{"formula": "monoclinic HfO₂", "case": "nearest-neighbor Mg_{Hf}–V_{O} pair, charge +1, spin 1/2, on the O site with 3 Hf at a mean 2.08 Å, about C1 symmetry, nucleus: Hf with 7 O at 2.04 to 2.28 Å, 2.28 Å from the atom with the most spin", "xc": "HSE06", "remark": "this charge is never the stable one; the isotropic part lacks core polarization", "¹⁷⁷Hf isotropic hyperfine parameter a_iso [MHz]": -15.7, "dipolar ¹⁷⁷Hf hyperfine coupling constant T (A∥ = a_iso + 2T) [MHz]": -0.23}
{"formula": "α-Al₂O₃", "case": "N_{O}, charge +2, spin 1/2, about C1 symmetry, nucleus: O with 4 Al at 1.88 to 2.08 Å, 2.52 Å from the atom with the most spin", "xc": "PBEsol on HSE06 geometries", "isotropic hyperfine parameter a for ¹⁷O [MHz]": -4.64, "¹⁷O anisotropic HFCC A_aniso (A∥ = A_iso + 2A_aniso) [MHz]": -8.98, "¹⁷O quadrupole coupling constant [MHz]": 2.15, "Voronoi atomic spin population ρ [electrons]": 0.055}
{"formula": "amorphous In-Ga-Zn oxide (In:Ga:Zn = 3:1:2)", "case": "O atom (of a hydroxyl; neighbours Zn at 2.05 Å (which has 4 O), In at 2.39 Å (4 O), In at 2.64 Å (6 O); H at 0.977 Å; 0.98 Å from the defect) at interstitial H (charge -1; as a hydroxyl; nearest metals Zn at 2.3 Å, Zn at 2.5 Å, In at 2.6 Å, In at 2.6 Å and In at 2.9 Å)", "xc": "r2SCAN", "remark": "not checked against measurements; a learned potential made the glass; it may ionize in a larger cell; metals trap two of the electrons, and in HSE06 such forms are almost never as stable as charge +1; without the cell's charged background, about 0.2 eV higher per unit of positive charge; with the core hole its sign may differ", "O 1s binding energy shift in the initial-state approximation, relative to the O mean in the pristine film [eV]": 0.41, "initial-state chemical shift of the O 1s XPS binding energy from the same atom's defect-free value [eV]": 1.12}
{"formula": "polar orthorhombic Hf₀.₇₅Zr₀.₂₅O₂ (space group Pca2₁)", "case": "unstressed, disorder represented by a single Hf₂₄Zr₈O₆₄ quasirandom cell", "xc": "LDA", "a-axis length [Å]": 5.190, "b-axis lattice parameter [Å]": 4.987, "unit-cell dimension along the c axis [Å]": 5.006}
{"formula": "GaN(0001), with NH2 on three in four of the top Ga atoms and NH3 on the rest", "case": "band of the N-H stretch of hydrogen-bonded NH3 bonded to Ga (the 2nd highest in wavenumber of 3 such; 3 modes per cell), 1.0 nm² cell", "xc": "r²SCAN+rVV10", "remark": "the slab has an unscreened polarization field", "mean bond distance of the stretching bonds [Å]": 1.036, "Cartesian force constant of the bonded pair projected onto the bond axis [eV/Å²]": 33.4, "dHB(H···N) [Å]": 2.04}
{"formula": "isolated Ir adatom on Mo(110) under 3% biaxial tensile strain", "xc": "PBEsol", "remark": "the same calculation in r2SCAN+rVV10 missed its lab check on metal adatoms", "E_ads (vs. isolated atom, negative = bound) [eV]": -8.234}
{"formula": "Ir(111)-(2×2)-O (θ = 1/4, fcc sites)", "case": "C atom (bonded to 3 H and Si; C-Si 1.90 Å) of intact adsorbed SiMe4, θ = 0.98 nm⁻²", "xc": "r²SCAN ΔSCF on r²SCAN+rVV10 geometries", "remark": "its lab check passed, but had no case like this", "C 1s binding energy (referenced to the Fermi level, calibrated to one measured line) [eV]": 283.08}
{"formula": "HF₂⁻-induced Si–N scission of Si(OSiH₃)₃-NHSiH₃ (SiON cluster model) in water", "case": "with 3 extra explicit water molecules and 1 M etchant, via an associative route", "xc": "PBE0-D3(BJ)/SMD//B3LYP-D4", "remark": "this method missed its lab check", "Gibbs energy ΔG of the post-reactive complex relative to the reactants at infinite separation (25 °C) [kJ mol⁻¹]": -7.7}
{"formula": "the aqueous cleavage of the In-Sb bond of InCl2(H2O)-SbH2 (a cluster model of InSb) by water", "case": "3 further explicit waters, in pure water, hydrolysis", "xc": "ωB97M-V/SMD//B3LYP-D4", "remark": "this method missed its lab check; the change with temperature is unreliable; the metal has fewer neighbors than in many solids, so may react far more easily than its film; the metal may hold too few waters; ωB97M-V's barriers on metals are below measured ones", "free energy of activation ΔG_act (80 °C, max. rise from reactants or any prior minimum) [kJ mol⁻¹]": 132.8, "log10 of the Eyring rate constant per bond (s⁻¹) in pure water at 80 °C": -6.8, "free energy of activation ΔG_act (160 °C, max. rise from reactants or any prior minimum) [kJ mol⁻¹]": 147.0, "log10 of the Eyring rate constant per bond (s⁻¹) in pure water at 160 °C": -4.8}
{"formula": "aqueous ligand substitution [Zr(C₃H₂O₄)(OH)₂(H₂O)₃] + C₃H₄O₄ → [Zr(C₃H₂O₄)₂(H₂O)₄] + H₂O", "case": "ligand, in any protonation state: malonate", "xc": "LC-ωPBE-D3(BJ)/SMD//B3LYP-D4 with no outer waters", "remark": "not checked against measurements, and ωB97M-V/SMD's mean absolute error on binding constants is 8.1 log units", "log_10 K (25 °C)": 5.3}
{"formula": "gas-phase oxidative addition of CH₄ to W(CO)₅ to form WH(CH₃)(CO)₅", "xc": "transition-state theory with Eckart tunneling on PW6B95-D3(BJ)//ωB97X-D3(BJ)", "remark": "the same calculation in ωB97M-V missed its lab check on rates; may be far slower at low pressure", "log10 k at 100 °C (high-pressure limit, k in cm³ molecule⁻¹ s⁻¹)": -24.4, "log10 k at 200 °C (high-pressure limit, k in cm³ molecule⁻¹ s⁻¹)": -21.8, "log10 k at 300 °C (high-pressure limit, k in cm³ molecule⁻¹ s⁻¹)": -20.1, "log10 k at 400 °C (high-pressure limit, k in cm³ molecule⁻¹ s⁻¹)": -18.8}
{"formula": "CCCH(O)CHCH ring adsorbed on Ru(101̄1)", "xc": "optB88-vdW//rev-vdW-DF2", "remark": "the same calculation in rev-vdW-DF2 missed its lab check", "formation energy (gas-phase references: H₂O, CH₄, H₂) [eV]": 5.45}